Formula & Case & Method & Remark & Apparent barrier (transition state vs. separated reactants) [eV] & Reaction barrier from the adsorbed state [eV] & Energy of the adsorbed products relative to the separated reactants [eV] & Overall energy change of reaction from isolated reactants to isolated products [eV] \\
\hline
amorphous SiO$_{2}$ surface with an OH density of 4.1 nm⁻² & reaction O-[C3H9Si]* + MoO2Cl2 → O-MoO2Cl* + [C3H9Si]Cl at a full inhibitor layer of (diethylamino)trimethylsilane (bound by SiMe3(NEt2) + H* → SiC3H9* + C4H11N; 2.8 per nm²), less one molecule per cell,, 1.45 nm² supercell & rev-vdW-DF2//r²SCAN+rVV10 & not checked against measurements; one patch of a glass that a learned potential made; the slab has a lower form & 1.13 & 1.54 & -0.19 & 0.34 \\